crystal & space group & system & functional & remark & result \\
\hline
As$_{2}$GaIn$_{5}$Sb$_{4}$ & Cm & - & DFT-r2SCAN & - & lattice parameter along the a axis 19.54 angstrom; lattice parameter b 4.477 angstrom; c-axis length 8.970 angstrom \\
C$_{3}$Hf$_{4}$N$_{4}$Ti$_{3}$ & R3m & - & PET-OMat-S (machine-learned potential) & - & stiffness matrix element C44 170.1 GPa; ν (Hill average) 0.225 \\
CeRuSn(001) surface & C2/m & 14.4 Å film & N12 & - & calculated bandgap 0.00 eV \\
double perovskite AlO$_{6}$Sr$_{2}$Ta & - & Bi-on-Ta substitution (Bi$_\text{Ta}$), 1 in 4 & DFT-PBEsol & - & lattice parameter along the a axis 7.806 angstrom; ⟨d$_{NN}$⟩ (dopant site, 6-fold coordination) 2.069 angstrom; volumetric strain based on volume per atom 1.416 % \\
YNiP2 & I-4m2 & (100) surface, 5.7 Å film & DFT-r2SCAN & - & calculated bandgap 0.00 eV \\
Fe$_{3}$Mn$_{2}$Ni$_{3}$Pt$_{2}$ & P4mm & Au-on-Ni substitution (Au$_\text{Ni}$) (site 2 of 3), 16.7% Au & DFT-r2SCAN & not the ground state & lattice parameter along the a axis 2.727 angstrom; c-axis length 17.74 angstrom; ⟨d$_{NN}$⟩ (dopant site, 12-fold coordination) 2.687 angstrom; volumetric strain based on volume per atom 2.639 % \\
AlFeNi$_{4}$ & C2/m & - & EAM (force field) & - & V/N 11.7 Å³ per atom \\
CaNiSrZn(11$\bar{2}$0) surface & R3m & 6.3 Å film & DFT-HSE06 & - & average DOS within approximately ±0.2 eV of the Fermi level 0.580 states/eV per atom \\
N$_{5}$TaW$_{4}$ & P$\bar{6}$m2 & neutral N vacancy (V$_\text{N}$) (site 3 of 3), 40-atom cell & DFT-HSE06 & - & average DOS within approximately ±0.4 eV of the Fermi level 0.340 states/eV per atom \\
BaNb$_{2}$O$_{8}$Zr & P$\bar{3}$m1 & - & r2SCAN+D3(BJ)-ATM & - & calculated bandgap 4.57 eV \\
NiP$_{2}$ & Pnnm & - & BEEF-vdW & - & average DOS within approximately ±0.4 eV of the Fermi level 0.268 states/eV per atom \\
Ca$_{2}$Ge$_{3}$NiPt$_{4}$ & P$\bar{4}$m2 & neutral H at an interstitial site (H$_\text{i}$), 30-atom cell, from the pure elements & optB88-vdW & doubtful: it includes the strain energy of another functional's geometry & defect formation enthalpy ΔH$_{f}$ 0.07 eV \\
CdO$_{3}$Sn(11$\bar{2}$0) surface & R3c & 11.1 Å film & DFT-PBEsol & - & ionization energy 6.59 eV \\
BaCO$_{3}$ & Ama2 & - & DFT-r2SCAN & - & calculated maximum gap around the Fermi energy 4.822 eV; calculated energy separation between the highest filled and lowest empty states 4.822 eV \\
Fe$_{3}$Sc$_{2}$Si(10$\bar{1}$0) surface & P6$_{3}$/mmc & 4.2 Å film & DFT-HSE06 & - & average DOS within approximately ±0.2 eV of the Fermi level 0.315 states/eV per atom; spin polarization near the Fermi level 15.90 % \\
MnSn2O2Cl2 & C2/m & sheet, 1 layer & vdW-DF-cx & not the ground state & ionization energy 4.79 eV \\